Simulation summary

Cs₂AgCl (P4/mmm, tetragonal) was studied in PBEsol, where its ΔE_f equals -0.90 eV atom⁻¹.
LaNiCuSi (P6̄m2, hexagonal) was studied in PET-OMat-S (machine-learned potential), where its softest optical mode frequency at q = 0 (negative if unstable) equals 53.53 cm⁻¹.
Within r2SCAN+D4, In₃BiSb₄O₁₂ (P1, triclinic) is found to have a hole effective mass m_h* harmonically averaged over directions of 1.598 m₀.
CoSnGe (F4̄3m, cubic) was studied in r2SCAN-L, where its density of states within about 0.4 eV of the Fermi energy equals 0.637 states/eV per atom and its alloy formation enthalpy from the Fm3̄m parent compounds CoSn₂ and CoGe₂ equals 43.82 meV per atom.
In the lab, LiInS2 (Pna21) shows a band gap of 3.57 eV (298 K). Within CAM-B3LYP, LiInS₂ (I4/mcm, tetragonal) is found to have a theoretical minimum vertical band gap of 5.698 eV.
Pt3Hg2 (P-3m1) was studied in MS0, where its density of states within about 0.2 eV of the Fermi energy equals 0.659 states/eV per atom.
Within r2SCAN, In₃Bi₂ (P3̄m1, trigonal) is found to have a softest optical mode frequency at q = 0 (negative if unstable) of 39.30 cm⁻¹.
InAlO₃ (R3m, rhombohedral) (ε_biax = -1.2% in the (112̄0) plane) was studied in SevenNet-0+D3(BJ) (machine-learned potential), where its mean atomic volume equals 10.9 Å3/atom.
Within PET-OMat-S (machine-learned potential), Ba₄ZnCuO₆ (C2/m, monoclinic) (remark: without LO-TO splitting) is found to have a highest optical phonon frequency at Γ of 485 cm⁻¹.
PbCd₅Te₆ (R3, rhombohedral) was studied in PBEsol, where its effective mass of electrons equals 0.12 m₀.
Sc₃Co₂Ga (P4/mmm, tetragonal) (uniaxial strain ∥ [001]: -1.2%) was studied in PBEsol, where its softest optical mode frequency at q = 0 (negative if unstable) equals 97.66 cm⁻¹.
Within SevenNet-l3i5 (machine-learned potential), SrAlF₆ (Fm3̄m, cubic) is found to have a Voigt–Reuss–Hill shear modulus of 13.72 GPa, a Hill Young's modulus E_H of 37.97 GPa, a single-crystal elastic constant C11 of 119.1 GPa, a single-crystal elastic constant C12 of 22.02 GPa, a single-crystal elastic constant C44 of 3.67 GPa and a ν_H of 0.384.
Within r2SCAN+D3(BJ), SrHOBr (P63mc) is found to have a hole effective mass m_h* harmonically averaged over directions of 1.364 m₀.
Within DD-RSH-CAM, PbCd₂ZnSe₄ (Pm, monoclinic) (ε_biax = +2.4% in the (001) plane) is found to have a theoretical band gap of 1.27 eV.
Within PBEsol0+SOC, Cd2Pb2SeTe3 (R3m) (on the lattice of Cd2Hg2SeTe3) is found to have a theoretical minimum vertical band gap of 1.819 eV.
Hf₂NbIrO₈ (Cmm2, orthorhombic) was studied in r2SCAN, where its mean atomic volume equals 11.9 Å3/atom.
Within mBEEF, FrTl₂NbSe₂S₂ (Fmm2, orthorhombic) is found to have a mean atomic volume of 35.3 Å3/atom.
TiFe₅ (F4̄3m, cubic) (at 5 gigapascals) was studied in r2SCAN+rVV10 (remark: doubtful), where its total magnetic moment per atom equals 1.92 μB per atom.
Within PBEsol, YIrCoSi2 (I-4m2) (remark: without LO-TO splitting) is found to have a highest optical phonon frequency at Γ of 460 cm⁻¹.
YTeF (Cmcm) was studied in r2SCAN, where its ΔE_f equals -2.92 eV atom⁻¹.
Within HSE06, BSi2As (I-42d) is found to have a theoretical band gap of 0.65 eV.
Within vdW-DF3-opt2, Zr₄AsP (Imma, orthorhombic) is found to have a density of states within about 0.4 eV of the Fermi energy of 0.607 states/eV per atom.
Within PET-MAD-S 1.6 (machine-learned potential), CaSiTeO₆ (P312, trigonal) is found to have a Voigt–Reuss–Hill shear modulus of 69.29 GPa, a Hill Young's modulus E_H of 175.6 GPa, a single-crystal elastic constant C11 of 315.5 GPa, a single-crystal elastic constant C12 of 124.6 GPa, a single-crystal elastic constant C13 of 57.08 GPa and a single-crystal elastic constant C33 of 141.2 GPa.
Cd₃Zn₂Te₅ (R3m, rhombohedral) (uniaxial strain ∥ [112̄0]: +1.5%) was studied in r2SCAN, where its mean atomic volume equals 32.7 Å3/atom.